DFT results

KSrFeBr5 in C2/c by r2SCAN+U+rVV10 → m*h,b 16 mₑ, hole effective mass at 5° from the c axis 18 mₑ
monoclinic C14H8N2O2 in P2_1/c by r2SCAN+rVV10 → mh at 5° to [100] 3.6 mₑ, mh* (5° from c*) 21 mₑ, m*h,b 30 mₑ
hexagonal BiRb3 by r2SCAN+rVV10 → in-plane (ab) hole effective mass 2.5 mₑ, effective mass of holes in the c direction 2.7 mₑ
C9H11CdCl2NO6 in P-1 by r2SCAN+rVV10 → mh* (18° from c*) 4.8 mₑ, hole effective mass along a direction 25° from [110] 31 mₑ